Simulation summary

amorphous Si₃N₄, surface groups: 4.3 NH₂/nm² + 4.3 NH/nm², trimethoxy(propyl)silane adsorbed, 1.16 nm² surface unit cell
functional: r2SCAN+rVV10
remark: not checked against measurements; one patch of a glass that a learned potential made; the slab has a lower form
ΔE_ads for the molecularly adsorbed state (negative = stable): -0.92 eV

amorphous SiO₂ with 4.1×10¹⁴ OH/cm², MoO2Cl2 adsorbed on a full inhibitor layer of (diethylamino)trimethylsilane (bound by SiMe3(NEt2) + H* → SiC3H9* + C4H11N; 2.8 per nm²), 1.45 nm² surface unit cell
functional: ωB97M-V//r2SCAN+rVV10
remark: not checked against measurements; one patch of a glass that a learned potential made; the slab has a lower form
ΔE_ads for the molecularly adsorbed state (negative = stable): -0.52 eV